Computed values

According to DFT-r2SCAN, TlAgF2 (Pnma) has a volume of 17.0 Å³/atom.
According to DFT-r2SCAN, the (103) surface plane of anti-ThCr2Si2-type La<sub>2</sub>BiO<sub>2</sub> has an adsorption energy of whole H2 in r2SCAN of -0.08 eV.
According to DFT-r2SCAN, the (112) surface plane of Ba<sub>4</sub>Sb<sub>2</sub>Te (I-42d) has a surface energy of 0.50 J/m2.
At the DFT-r2SCAN level, the (230) surface plane of ZnGa<sub>2</sub>SnN<sub>4</sub> (Pc) shows a surface energy of 1.70 J/m2.
According to DFT-r2SCAN, Li<sub>4</sub>Ba<sub>3</sub>Si<sub>2</sub>N<sub>6</sub> (C2/m) has a net magnetic moment of 0.00 μB/atom.
According to DFT-r2SCAN, the (11-20) surface plane of LaMg<sub>2</sub>Ni<sub>9</sub> (R-3m) has a surface energy of 1.81 J/m2.
According to DFT-r2SCAN, SrCu2SiSe4 (I-42m) has a volume of 22.9 Å³/atom.
According to DFT-r2SCAN, ZrTa<sub>2</sub>C<sub>3</sub> (C2/c) has a formation energy of -0.83 eV/atom.
At the DFT-HSE06 level, Y<sub>4</sub>Zr<sub>3</sub>O<sub>12</sub> (P-1) shows a calculated least direct gap of 5.96 eV.
At the r2SCAN+rVV10 level, LiBaGaN<sub>2</sub> (P2<sub>1</sub>/c) shows a bulk modulus of 88 GPa.
According to DFT-HSE06, CuZn<sub>2</sub>GaS<sub>4</sub> (I-42m) has a calculated band gap of 2.63 eV.
At the r2SCAN+U level, Ba<sub>5</sub>Co<sub>5</sub>O<sub>13</sub>F (Cc) shows a bulk modulus of 98 GPa.
According to DFT-r2SCAN, the (100) surface plane of cubic antiperovskite Ni<sub>3</sub>CuN has a surface energy of 1.70 J/m2.
At the DFT-r2SCAN level, Ti<sub>2</sub>Re (I4/mmm) shows a largest atomic moment of 0.49 μB, a magnetisation of 0.31 T, a size of the spin polarisation at Fermi level of 30 % and a lead of parallel spins over the best other order of 6 meV per magnetic atom.
According to DFT-r2SCAN, Ca<sub>5</sub>Y<sub>2</sub>O<sub>8</sub> (Immm) has a density of 3.81 g/cm³, an energy above competing phases of 97 meV/atom and a cohesive energy of 6.10 eV/atom.
According to DFT-HSE06, AgIn(SO<sub>4</sub>)<sub>2</sub> (C2/m) has a calculated band gap of 4.48 eV.